We ran r2SCAN on Cu3Li (I4/mmm, No. 139) and found that its ρ is 7.10 g/cm3, its energy relative to the most stable decomposition products is 25 meV/atom, its cohesion energy is 3.32 eV/atom and its electronic density of states at the Fermi level N(EF) is 0.29 per eV per atom.
When Ni2SmAs2 (I4/mmm, No. 139) is calculated with r2SCAN, the shear elastic modulus is 57 GPa and the Young modulus is 148 GPa.